Calculated properties

## PbMgSSe (space group R3m), (11-20) slab, 8.0 Å film
PBEsol results
surface energy σ: 0.47 J/m2

## B1 MgO, (110) slab, 6.0 Å film
PBEsol+D3(BJ) results
surface energy σ: 2.99 J/m2
experiment: MgO (Fm-3m): mean surface energy = 1 J/m² (298 K, in vacuum)

## TiS2 (space group P-3m1)
LDA results
⟨vF⟩: 3.563 10⁵ m/s

## NiCu2 (space group Fm-3m), (111) slab, 9.3 Å film
PBE results
E_vac − EF: 5.09 eV